* the gas-phase protolysis Pt(CH3)(OH)(CO)2 + H2O → Pt(OH)2(CO)2 + CH4: ωB97X-D3(BJ) Pt–C interatomic distance for the bond that reacts in the first reactant 2.06 Å, Mayer bond order of the first reactant's reacting platinum–carbon bond 0.90, Pt Hirshfeld charge (first reactant) 0.32 e, length of the reacting H–O bond in the second reactant 0.96 Å, H–O Mayer bond order in the second reactant (reacting bond) 1.00